First-principles data

Task: estimate the DFT-r2SCAN result for W₃₅C₃₇ (tungsten carbide) (space group Amm2).
Answer: modulus of rigidity 271 GPa and Young's modulus of elasticity 658 GPa

Q: What does DFT-r2SCAN give for MgGa3GeP5 (space group I-42d)?
A: The modulus of rigidity is 47 GPa and the Young's modulus of elasticity is 119 GPa.

Q: What does DFT-r2SCAN give for ScHf₃C₄ (scandium hafnium carbide) (space group R-3m)?
A: The modulus of rigidity is 156 GPa and the Young's modulus of elasticity is 377 GPa.

Q: What does r2SCAN+D4 give for BiCdO2Br (space group Amm2)?
A: The modulus of rigidity is 22 GPa and the Young's modulus of elasticity is 57 GPa.